Computed values

Within LDA, Si₇Ge (space group P4̄3m, cubic) is found to have an enthalpy of mixing ΔH_mix with respect to pure Fd3̄m germanium and Fd3̄m silicon of 6.181 meV per atom.

Within rMS-RPBEl, Ba10CaLa (space group I4/mmm) is found to have a V/N of 63 Å^3/atom.

HfPt3S3Se5 (space group Pm) was studied in r2SCAN+D3(BJ), where its volumetric mass density equals 7.988 g/cm^3, its mean nearest-neighbour distance equals 2.459 angstrom, its lattice parameter along the a axis equals 6.228 angstrom, its unit-cell edge length b equals 3.658 angstrom, its lattice constant c equals 11.45 angstrom and its conventional unit-cell parameter β equals 91.13 degrees.

Within r2SCAN-L, Si₃CGe₂ (space group I4̄m2, tetragonal) is found to have a DOS within ~0.2 eV of E_F of 0.041 states/eV per atom.